Si(001)–SiO₂ interface, Si atom (bonded to 1 N at 1.83 Å and 3 Si at 2.36 to 2.45 Å; bonded to the added N; 1.9 Å into the Si from the interface) at a Si dangling bond (backed by three Si, a model of the Pb1 centre) with N in place of the Si (charge 0; 1.2 Å into the Si from the interface) in a stack | HSE06 ΔSCF (remark: atoms' shifts narrowly missed their lab check; one small model of the interface; the frozen core made Si's shifts 12% too large in test molecules) | EB(Si 2p, with defect) − EB(Si 2p, same atom without defect): 0.99 eV